Q: What does MS-PBEl give for trigonal Sc₂Zr₃N₄ (P3̄m1)?
A: The density of states within about 0.4 eV of the Fermi level is 0.348 states/eV per atom.

Task: estimate the DFT (PBEsol) result for a neutral palladium vacancy defect (site 1 of 3) in tetragonal Sr₂Pd₄Zn₃Al (P4̄m2) (periodic cell with 30 atoms).
Answer: density of states within about 0.4 eV of the Fermi level 0.398 states/eV per atom

Q: What does DD-RSH-CAM give for BiTeO4 (P1)?
A: The calculated widest gap near the Fermi level is 4.468 eV and the calculated gap between filled and empty levels is 4.468 eV.

Q: What does DFT (PBEsol) give for arsenic at the silicon position (10-fold site) in orthorhombic MoSi₂ (Pnma) (on 1 of 16 sublattice sites)?
A: The density of states within about 0.4 eV of the Fermi level is 0.134 states/eV per atom.

Q: What does hybrid DFT (HSE06) give for monoclinic GaAl₅As₃Sb₃ (Pm)?
A: The calculated widest gap near the Fermi level is 1.415 eV and the calculated gap between filled and empty levels is 1.415 eV.

Q: What does DFT (PBEsol) give for cadmium at the indium position (next to 10 In and 2 Y) in cubic YIn₇ (Fm3̄m) (on 1 of 28 sublattice sites)?
A: The substitution energy is 0.1 eV.

Task: estimate the DFT (LDA) result for a 2D form of WReSeS₃ (remark: doubtful: it includes the strain energy of another functional's geometry).
Answer: energy of mixing from WReS4 and WReSe4 as such sheets -16.66 meV/atom

Q: What does DFT (LDA) give for monoclinic Y₄Sc₂O₉ (C2/m)?
A: The calculated widest gap near the Fermi level is 3.866 eV and the calculated gap between filled and empty levels is 3.866 eV.

Q: What does hybrid DFT (HSE06) give for a (0001)-oriented rhombohedral Bi₂Se₃ surface (R3̄c) (9.7 Å slab)?
A: The surface energy is 0.3 J/m2.

Q: What does DFT (r2SCAN) give for a (112̄0)-oriented rhombohedral CrZrCN surface (R3m) (7.9 Å slab) (remark: not the ground state)?
A: The density of states within about 0.2 eV of the Fermi level is 0.340 states/eV per atom, the spin polarisation near the Fermi level is 7.53 % and the largest spin moment on one atom is 2.062 μB.

Task: estimate the AM05 result for Ba2Ag2AsSb (P-6m2).
Answer: calculated gap between filled and empty levels 0.000 eV

Q: What does rev-vdW-DF2 give for a 2D form of monoclinic HfZrSSe₃ (Cm) (2L)?
A: The electron affinity is 5.4 eV.

Q: What does hybrid DFT (HSE06) give for a (010)-oriented orthorhombic YIrSi surface (Pnma) (4.2 Å slab)?
A: The work function is 2.7 eV.

Q: What does DFT (PBEsol) give for Sr5CaSSe3Te2 (Cm)?
A: The energy of mixing from Ca6SSe3Te2 and Sr6SSe3Te2 in the C2/m structure is 14.41 meV/atom.

Task: estimate the r2SCAN+SOC result for the (100) surface of Cs2ZnSnTe4 (I-42m) (9.0 Å film) (remark: doubtful: it includes the strain energy of another functional's geometry).
Answer: surface energy 0.2 J/m2

Task: estimate the hybrid DFT (HSE06) result for a (0001) film of CoNi3Cu2 (about 12 Å thick, with Ru for the outermost Ni).
Answer: calculated band gap 0.0 eV

Task: estimate the hybrid DFT (HSE06) result for mercury at the aluminum position (site 2 of 2) in monoclinic Ga₃Al₄N₇ (C2/m) (on 1 of 16 sublattice sites) (remark: doubtful: it includes the strain energy of another functional's geometry).
Answer: substitution energy 9.0 eV

Task: estimate the DFT (r2SCAN) result for sulfur at the oxygen position in rutile-type IrO₂ (on 1 of 16 sublattice sites).
Answer: density of states within about 0.4 eV of the Fermi level 0.456 states/eV per atom

Q: What does DFT (LDA) give for a (100)-oriented monoclinic Pb₄S₂SeTe surface (C2/m) (14.0 Å slab) (remark: doubtful: it includes the strain energy of another functional's geometry)?
A: The surface energy is 0.7 J/m2.

Task: estimate the DFT (r2SCAN) result for Ba substituting for Ca (14-fold site) in Ca2PdAu3In2 (P3m1) (1 in 8).
Answer: density of states within about 0.4 eV of the Fermi level 0.412 states/eV per atom

Task: estimate the DFT (PBEsol) result for Au substituting for Ni in L12 Ni3Ge (Pm-3m) (8.33% Au).
Answer: density of states within about 0.4 eV of the Fermi level 0.524 states/eV per atom

Task: estimate the DFT (r2SCAN) result for monoclinic Ag₂Ga₂SO₃ (C2).
Answer: volume 15 Å³/atom

Task: estimate the SevenNet-l3i5 (machine-learned potential) result for Np4S3O (Pm-3m).
Answer: bulk modulus 95 GPa

Q: What does MACE-MPA-0 (machine-learned potential) give for Mn2NiPd9Ga2 (Cm) (far pair)?
A: The interaction energy of the pair (negative for attraction) is 0.212 eV.

Q: What does vdW-DF2 give for a (110)-oriented tetragonal GeSiC surface (I4₁md) (14.2 Å slab)?
A: The calculated band gap is 0.2 eV.

Task: estimate the MVS result for a neutral P-on-S antisite in Y8As3PS3 (R-3m) (30-atom cell).
Answer: density of states within about 0.4 eV of the Fermi level 0.335 states/eV per atom

Task: estimate the DFT (r2SCAN) result for a (010)-oriented orthorhombic Ti₅Ge surface (Cmmm) (19.1 Å slab).
Answer: density of states within about 0.2 eV of the Fermi level 1.326 states/eV per atom

Q: What does HSEsol give for TaRu2In (P4/mmm)?
A: The calculated band gap is 0.0 eV.

Q: What does TM give for a neutral silicon vacancy defect (5-fold site) in tetragonal BaFeSi₃ (I4mm) (periodic cell with 25 atoms)?
A: The density of states within about 0.4 eV of the Fermi level is 0.656 states/eV per atom, the spin polarisation near the Fermi level is -35.23 %, the net spin moment of the cell is 6.781 μB and the largest spin moment on one atom is 1.997 μB.

Q: What does DFT (PBEsol) give for a (100)-oriented orthorhombic WPt₅ surface (Cmmm) (5.8 Å slab)?
A: The work function is 5.4 eV.

Task: estimate the DFT (r2SCAN) result for a (110)-oriented tetragonal AgCu₄Zn₅ surface (P4/mmm) (4.0 Å slab).
Answer: work function 4.4 eV

Q: What does PBEsol+DMFT give for Cd substituting for Ge in Fe13Ge3 (Pm-3m) (1 in 6)?
A: The largest lasting moment of a d shell in the paramagnet is 2.443 μB and the largest instantaneous moment of a d shell is 2.669 μB.